Relaxed structures from a DFT study of Al on Ga's site in Ga2O3 (C2/m); at a 6-fold site of Ga

They can include metastable forms, forms that only their symmetry keeps from distorting, and reference structures, such as a clean host or a free molecule. Many lattices were held, and may come from another functional. Learned potentials proposed many of the starting structures, and made any amorphous part.

A supercell with the defect (1 Al, 31 Ga and 48 O atoms), relaxed in r2SCAN:
80
Lattice="-7.5171 -1.5199 5.6388 -6.1283 7.5996 -0.0022 -4.7395 -7.5996 -5.6432" pbc="T T T"
O -8.833 -3.046 -5.29
Ga -6.951 -6.084 -4.605
Ga -6.946 -3.037 -4.594
O -5.039 -6.078 -4.271
O -11.167 -1.516 -4.275
Ga -4.038 -4.557 -3.982
Ga -10.167 -3.037 -3.981
Ga -10.165 0.003 -3.981
O -7.304 -7.597 -3.439
O -7.317 -4.563 -3.445
O -7.302 -1.515 -3.43
O -9.689 -6.08 -2.211
O -9.69 -3.039 -2.207
O -3.591 -1.456 -2.174
O -9.69 0.004 -2.207
O -9.684 3.052 -2.211
Ga -6.833 -4.557 -1.671
Ga -12.963 -3.04 -1.671
Ga -6.807 -1.505 -1.658
Ga -12.955 0.002 -1.666
Ga -6.807 1.504 -1.657
O -11.965 -4.562 -1.383
O -5.83 -3.04 -1.38
O -11.96 -1.521 -1.389
O -5.777 0 -1.358
O -11.96 1.525 -1.381
O -5.83 3.038 -1.372
Ga -10.053 -7.603 -1.054
Ga -3.922 -3.02 -1.057
Ga -10.048 1.528 -1.052
Ga -10.053 -4.56 -1.048
Ga -10.05 -1.518 -1.048
Al -3.926 -0.001 -1.023
O -8.161 -4.56 -0.354
O -14.295 -3.045 -0.358
O -8.155 -1.514 -0.359
O -14.292 0.002 -0.357
O -2.085 0 -0.381
O -8.156 1.518 -0.357
O -8.169 4.569 -0.359
O -10.22 -6.083 0.349
O -16.349 -1.521 0.347
O -4.101 -1.465 0.329
O -4.101 1.466 0.329
O -10.218 3.048 0.345
O -10.221 -3.04 0.355
O -10.223 0.002 0.355
Ga -8.328 -3.04 1.041
Ga -14.46 -1.521 1.041
Ga -8.338 -0.001 1.045
Ga -14.458 1.515 1.047
Ga -8.335 3.04 1.043
Ga -8.34 6.086 1.038
O -12.549 -4.552 1.381
O -6.416 -3.038 1.373
O -12.552 -1.521 1.357
O -6.433 0.002 1.387
O -12.545 1.513 1.385
O -6.424 3.039 1.375
Ga -11.548 -3.03 1.68
Ga -5.421 -1.513 1.657
Ga -11.548 -0.011 1.681
Ga -5.421 1.517 1.655
Ga -11.549 3.038 1.657
O -8.698 -4.56 2.203
O -8.702 -1.523 2.199
O -14.816 -0.006 2.21
O -8.712 1.52 2.204
O -8.706 4.564 2.197
O -11.077 3.028 3.433
O -11.071 6.076 3.43
O -11.108 -0.065 3.466
Ga -8.241 -1.523 3.977
Ga -8.22 1.515 3.974
Ga -14.346 3.036 3.974
O -7.229 -0.009 4.264
O -13.355 4.562 4.26
Ga -11.438 1.5 4.584
Ga -11.443 4.554 4.588
O -9.558 1.511 5.284

A supercell with the defect (1 Al, 31 Ga and 48 O atoms), relaxed in HSE06:
80
Lattice="-7.5171 -1.5199 5.6388 -6.1283 7.5996 -0.0022 -4.7395 -7.5996 -5.6432" pbc="T T T"
O -8.831 -3.045 -5.28
Ga -6.948 -6.084 -4.603
Ga -6.943 -3.036 -4.592
O -5.033 -6.078 -4.275
O -11.161 -1.517 -4.281
Ga -4.044 -4.557 -3.985
Ga -10.173 -3.038 -3.983
Ga -10.172 0.002 -3.983
O -7.279 -7.597 -3.438
O -7.292 -4.562 -3.442
O -7.277 -1.514 -3.428
O -9.716 -6.081 -2.213
O -9.716 -3.039 -2.208
O -3.611 -1.458 -2.178
O -9.716 0.004 -2.209
O -9.71 3.051 -2.213
Ga -6.827 -4.556 -1.668
Ga -12.957 -3.039 -1.668
Ga -6.802 -1.506 -1.656
Ga -12.95 0.002 -1.664
Ga -6.802 1.506 -1.655
O -11.971 -4.562 -1.376
O -5.834 -3.039 -1.374
O -11.966 -1.521 -1.383
O -5.786 0 -1.353
O -11.965 1.525 -1.376
O -5.834 3.038 -1.368
Ga -10.057 -7.604 -1.055
Ga -3.924 -3.02 -1.06
Ga -10.051 1.528 -1.053
Ga -10.056 -4.561 -1.049
Ga -10.053 -1.518 -1.049
Al -3.929 0 -1.023
O -8.164 -4.56 -0.365
O -14.297 -3.044 -0.368
O -8.158 -1.515 -0.369
O -14.295 0.002 -0.368
O -2.085 0 -0.39
O -8.159 1.518 -0.368
O -8.171 4.569 -0.37
O -4.099 -1.466 0.339
O -4.099 1.469 0.34
O -10.218 -6.082 0.359
O -10.218 -3.04 0.365
O -16.347 -1.521 0.358
O -10.221 0.001 0.365
O -10.215 3.047 0.355
Ga -8.326 -3.041 1.042
Ga -14.457 -1.52 1.042
Ga -8.335 -0.001 1.045
Ga -14.454 1.515 1.047
Ga -8.332 3.04 1.044
Ga -8.337 6.086 1.038
O -12.544 -4.552 1.378
O -6.41 -3.039 1.368
O -12.546 -1.52 1.353
O -6.428 0.001 1.381
O -12.539 1.512 1.38
O -6.418 3.038 1.369
Ga -11.554 -3.03 1.677
Ga -5.428 -1.514 1.654
Ga -11.553 -0.011 1.679
Ga -5.429 1.516 1.653
Ga -11.555 3.037 1.655
O -8.672 -4.561 2.204
O -8.678 -1.524 2.199
O -14.791 -0.006 2.211
O -8.686 1.52 2.205
O -8.68 4.565 2.198
O -11.101 3.029 3.432
O -11.097 6.076 3.428
O -11.127 -0.061 3.463
Ga -8.236 -1.523 3.977
Ga -8.215 1.516 3.976
Ga -14.34 3.037 3.976
O -7.235 -0.008 4.269
O -13.361 4.562 4.264
Ga -11.44 1.5 4.583
Ga -11.447 4.554 4.588
O -9.56 1.511 5.275

A supercell with the defect (1 Al, 31 Ga and 48 O atoms), relaxed in PBEsol:
80
Lattice="-7.5171 -1.5199 5.6388 -6.1283 7.5996 -0.0022 -4.7395 -7.5996 -5.6432" pbc="T T T"
O -8.833 -3.046 -5.291
Ga -6.948 -6.084 -4.601
Ga -6.944 -3.036 -4.591
O -5.036 -6.079 -4.27
O -11.164 -1.517 -4.275
Ga -4.039 -4.558 -3.981
Ga -10.167 -3.038 -3.979
Ga -10.165 0.001 -3.98
O -7.309 -7.598 -3.44
O -7.322 -4.563 -3.444
O -7.307 -1.514 -3.431
O -9.684 -6.08 -2.211
O -9.685 -3.039 -2.206
O -3.587 -1.458 -2.176
O -9.685 0.004 -2.207
O -9.679 3.051 -2.211
Ga -6.833 -4.557 -1.671
Ga -12.962 -3.039 -1.673
Ga -6.808 -1.505 -1.66
Ga -12.955 0.002 -1.668
Ga -6.809 1.506 -1.659
O -11.967 -4.561 -1.383
O -5.832 -3.04 -1.381
O -11.962 -1.521 -1.39
O -5.784 0 -1.359
O -11.962 1.525 -1.382
O -5.832 3.038 -1.373
Ga -10.055 -7.603 -1.056
Ga -3.923 -3.02 -1.061
Ga -10.049 1.528 -1.054
Ga -10.054 -4.56 -1.05
Ga -10.051 -1.518 -1.049
Al -3.929 0 -1.021
O -8.16 -4.561 -0.353
O -14.294 -3.045 -0.358
O -8.155 -1.515 -0.358
O -14.291 0.001 -0.357
O -2.082 0 -0.38
O -8.156 1.519 -0.357
O -8.168 4.569 -0.36
O -10.221 -6.083 0.348
O -16.349 -1.522 0.346
O -4.102 -1.465 0.329
O -4.102 1.467 0.33
O -10.219 3.049 0.343
O -10.221 -3.04 0.355
O -10.224 0.002 0.354
Ga -8.327 -3.04 1.044
Ga -14.458 -1.521 1.043
Ga -8.336 -0.001 1.047
Ga -14.456 1.515 1.048
Ga -8.334 3.04 1.044
Ga -8.338 6.086 1.039
O -12.546 -4.552 1.382
O -6.414 -3.039 1.374
O -12.549 -1.52 1.357
O -6.431 0.001 1.388
O -12.542 1.513 1.385
O -6.422 3.039 1.376
Ga -11.548 -3.03 1.68
Ga -5.421 -1.514 1.658
Ga -11.547 -0.01 1.683
Ga -5.423 1.517 1.657
Ga -11.549 3.037 1.659
O -8.703 -4.561 2.203
O -8.708 -1.523 2.199
O -14.822 -0.006 2.209
O -8.717 1.521 2.203
O -8.711 4.564 2.195
O -11.071 3.029 3.434
O -11.066 6.076 3.43
O -11.103 -0.061 3.465
Ga -8.24 -1.523 3.975
Ga -8.22 1.516 3.973
Ga -14.345 3.037 3.972
O -7.231 -0.008 4.263
O -13.357 4.562 4.258
Ga -11.439 1.501 4.582
Ga -11.445 4.554 4.587
O -9.557 1.511 5.285

A supercell with the defect (1 Al, 31 Ga and 48 O atoms), relaxed in RPBE:
80
Lattice="-7.5171 -1.5199 5.6388 -6.1283 7.5996 -0.0022 -4.7395 -7.5996 -5.6432" pbc="T T T"
O -8.844 -3.048 -5.304
Ga -6.958 -6.085 -4.594
Ga -6.953 -3.036 -4.583
O -5.044 -6.079 -4.257
O -11.172 -1.516 -4.264
Ga -4.033 -4.558 -3.979
Ga -10.162 -3.037 -3.977
Ga -10.159 0.002 -3.977
O -7.358 -7.598 -3.432
O -7.372 -4.563 -3.439
O -7.355 -1.514 -3.423
O -9.634 -6.08 -2.217
O -9.634 -3.04 -2.213
O -3.545 -1.45 -2.178
O -9.635 0.005 -2.213
O -9.63 3.053 -2.218
Ga -6.84 -4.557 -1.675
Ga -12.969 -3.039 -1.676
Ga -6.809 -1.503 -1.662
Ga -12.96 0.002 -1.668
Ga -6.809 1.503 -1.66
O -11.96 -4.562 -1.398
O -5.825 -3.041 -1.394
O -11.953 -1.522 -1.407
O -5.766 0 -1.373
O -11.954 1.525 -1.395
O -5.825 3.039 -1.384
Ga -10.046 -7.604 -1.064
Ga -10.045 -4.561 -1.058
Ga -3.913 -3.018 -1.069
Ga -10.041 -1.518 -1.057
Ga -10.039 1.529 -1.063
Al -3.917 0 -1.025
O -2.079 0 -0.37
O -8.15 -4.561 -0.34
O -14.284 -3.045 -0.346
O -8.143 -1.514 -0.347
O -14.281 0.002 -0.344
O -8.144 1.518 -0.345
O -8.159 4.57 -0.346
O -10.231 -6.084 0.335
O -10.231 -3.04 0.341
O -16.359 -1.522 0.334
O -4.113 -1.459 0.314
O -10.234 0.003 0.34
O -4.113 1.461 0.315
O -10.229 3.05 0.33
Ga -8.348 6.087 1.048
Ga -8.335 -3.04 1.051
Ga -14.467 -1.52 1.051
Ga -8.345 0 1.054
Ga -14.465 1.515 1.058
Ga -8.343 3.04 1.053
O -12.553 -4.551 1.395
O -6.42 -3.039 1.387
O -12.555 -1.52 1.364
O -6.439 0.002 1.405
O -12.55 1.512 1.402
O -6.429 3.038 1.39
Ga -11.54 -3.029 1.684
Ga -5.414 -1.514 1.66
Ga -11.539 -0.011 1.687
Ga -5.415 1.517 1.659
Ga -11.542 3.037 1.661
O -8.755 -4.559 2.21
O -8.758 -1.523 2.204
O -14.87 -0.006 2.217
O -8.77 1.52 2.21
O -8.762 4.565 2.202
O -11.023 3.028 3.428
O -11.018 6.075 3.424
O -11.06 -0.07 3.463
Ga -8.249 -1.523 3.972
Ga -8.226 1.515 3.969
Ga -14.351 3.036 3.97
O -13.351 4.563 4.245
O -7.225 -0.009 4.252
Ga -11.429 1.498 4.574
Ga -11.436 4.553 4.579
O -9.547 1.511 5.297
